Simulation summary

formula	symmetry	system	method	remark	substitution energy [eV]
Pb$_5$S$_2$Se$_2$Te	Cm, No. 8	Sn$_{\mathrm{Pb}}$ (next to 3 S and 3 Se), 1/15 substitution	optPBE-vdW	doubtful: it includes the strain energy of another functional's geometry	0.3